compound  symmetry  theory  remark  result
monoclinic NaTaW2MoO12  #15  DFT-HSE06  -  volume 16.2 Å³ per atom
orthorhombic Zn2TiSnN4 (010) surface  #31  DFT-r2SCAN  -  ionization potential 5.82 eV
monoclinic Ga2Ir3Se4  #14  DFT-r2SCAN  -  net magnetic moment 0.00 μB per atom
orthorhombic CrGeTeO8  #20  r²SCAN+rVV10  -  density 3.70 g/cm³; energy above competing phases 81 meV/atom; cohesive energy 4.44 eV/atom
rhombohedral Li3Ta6W2Ir8Al5Sn3 (0001) surface  #160  DFT-r2SCAN  may be polar  surface energy 2.05 J/m²
monoclinic ordered Ba0.25Sr2.75Fe2O6  #12  r²SCAN+U  -  mean linear thermal expansion at 300 K in the full quasi-harmonic approximation by r2SCAN+U 12.5 10⁻⁶/K; share of the positive part of the expansion at 300 K that modes with a negative Grüneisen parameter cancel, by r2SCAN+U 0.00 %
hexagonal V2Mo4N7  #186  DFT-r2SCAN  -  shear modulus 246 GPa; Young's modulus 601 GPa
In3Bi  Pm-3m  r²SCAN+rVV10  -  net magnetic moment 0.00 μB per atom
cubic Cu3Sn2Si3P6  #217  r²SCAN+rVV10  -  net magnetic moment 0.00 μB per atom
orthorhombic Ba3GeTe  #62  r²SCAN+rVV10  -  density 4.54 g/cm³; energy above competing phases 151 meV/atom; cohesive energy 3.73 eV/atom; states at Fermi level 0.05 per eV per atom
monoclinic Ti12O23  #12  DFT-r2SCAN  -  shear modulus 65 GPa; Young's modulus 175 GPa
tetragonal CaUB4C4  #128  DFT-r2SCAN  -  formation energy -0.38 eV per atom
rhombohedral MgZrS3  #148  DFT-r2SCAN  -  electronic permittivity by r2SCAN 7.19
orthorhombic Sr3Rh4  #71  DFT-PBEsol  the magnetic order is undecided  net magnetic moment 0.00 μB per atom
monoclinic Hg4Ti6Ta4O25  #5  r²SCAN+U  -  bulk modulus 98 GPa
cubic ordered Mg0.9375Zn0.0625S  #229  DFT-r2SCAN  -  bulk modulus 81 GPa